Calculated properties

## YMgAgZn (space group F-43m, cubic)
r2SCAN results
interband contribution to ε2 at 3 eV: 19
interband contribution to ε2 at 5 eV: 6.0